We ran DFT (PBEsol) on a LaH₂F(112̄0) slab (space group P6/mmm) (t_film = 4.1 Å) and found that its distance between the film's outermost nuclei is 2.381 Å and its shortest distance between two atoms is 2.220 Å.
We ran DFT-LDA on Be₆Te₅Se (space group Cm) and found that its mean distance from Se to its 4 nearest neighbours is 2.244 Å and its mean distance from Te to its 4 nearest neighbours is 2.407 Å.
We ran PET-OMat-S (machine-learned potential) on a tin substitutional on antimony (Sn_Sb) in CaMn₂Sb₂ (space group P3̄m1) (site fraction 1/12) and found that its substitution energy is 0.59 eV.
We ran MACE-MPA-0 (machine-learned potential) on the (100) surface of GeSi3 (space group C2/m) (12.7 Å film, hydrogen-capped) and found that its surface energy relative to the bulk and H2 molecules is 0.113 J/m².
We ran r2SCAN+D3(BJ) on a lutetium substitutional on lanthanum (Lu_La) (site 2 of 2) in C-type La₂O₃ (site fraction 1/16) and found that its substitution energy is -0.12 eV.
We ran DFT (PBE) on an ordered Ge₀.₅Sn₀.₅C(112̄0) slab (space group R3m) (t_film = 5.1 Å) and found that its work function is 4.39 eV.
When the (100) surface of TaNbAsP (space group Imm2) (6.7 Å film) is calculated with DFT (PBE), the density of states within about 0.2 eV of the Fermi level is 0.498 states/eV per atom.
We ran DFT (PBE) on a ZnO(110) slab (space group F4̄3m) (t_film = 11.5 Å) and found that its ionization potential is 5.98 eV. Experimentally, ZnO (P63mc) has an ionisation energy of 8 eV (approximate).
When Al₃GaSb₃As (space group R3m) is calculated with DFT (PBEsol), the bulk modulus is 57 GPa.
We ran WC on a zinc-blende Si₀.₅Ge₀.₅(110) slab (space group F4̄3m) (7.9-Å-thick slab passivated with hydrogen) and found that its ionization potential is 4.28 eV.
We ran DFT (PBEsol) on a neutral Sb vacancy in Li3Sb (space group Fm-3m) (32-atom cell, Sb-rich) and found that its defect formation energy is 3.48 eV.
We ran DFT (PBE) on K₄NiPdAs₄ (space group C2/m) and found that its calculated band gap is 0.28 eV.
We ran DFT (PBE) on Li₂HOI (space group Pnma) and found that its energy of formation is -1.51 eV per atom.
When TiSi₃C₄ (space group P4̄m2) is calculated with HSEsol, the calculated widest gap near the Fermi level is 1.865 eV and the calculated gap between filled and empty levels is 1.865 eV.
We ran DFT (PBE) on Zr₂Ga (space group I4/mcm) and found that its density of states within about 0.2 eV of the Fermi level is 0.941 states/eV per atom.
We ran LAK on GeSnSi₂O₈ (space group P3) (remark: doubtful) and found that its hole mass (harmonic mean over directions) is 3.073 m_e.
We ran mBJ on Al₃PAs₂ (space group Imm2) and found that its calculated widest gap near the Fermi level is 2.191 eV and its calculated gap between filled and empty levels is 2.191 eV.
We ran PET-OMat-S (machine-learned potential) on K₄NaAgCl₆ (space group Cmmm) (remark: doubtful: the cell and its end members may not have kept one structure) and found that its energy of mixing from K2NaCl3 and K2AgCl3 in the I4/mmm structure is -1.549 meV/atom.
When a molybdenum substitutional on manganese (Mo_Mn) in CsCl-type VMn (25% Mo-doped) is calculated with r2SCAN meta-GGA (remark: doubtful), the density of states within about 0.4 eV of the Fermi level is 0.496 states/eV per atom, the spin polarisation near the Fermi level is -14.53 %, the net spin moment of the cell is 0.761 μB and the largest spin moment on one atom is 2.260 μB.
When a HfMoN₂(112̄0) slab (space group P6̄m2) (t_film = 8.9 Å) is calculated with DFT (PBE), the work function is 4.02 eV.
We ran PBE+D3(BJ) on a neutral tellurium-on-molybdenum antisite (Te_Mo) (next to 6 S) in Mo₂S₂SeTe (space group P3m1) (24-atom supercell, referenced to the pure elements) and found that its defect formation energy is 5.14 eV.
When an In₂NP(112̄0) slab (space group P3m1) (t_film = 3.9 Å) is calculated with HSE06 hybrid DFT, the calculated band gap is 2.42 eV.
We ran PET-OMAD-S (machine-learned potential) on an InI(100) slab (space group Cmcm) (t_film = 4.7 Å) and found that its surface energy is 0.14 J/m².
We ran DFT (PBEsol) on a neutral missing manganese atom (v_Mn) in AuMn (space group Pm3̄m) (32-atom supercell) and found that its density of states within about 0.4 eV of the Fermi level is 0.584 states/eV per atom, its spin polarisation near the Fermi level is -1.02 %, its net spin moment of the cell is 3.992 μB and its largest spin moment on one atom is 3.905 μB.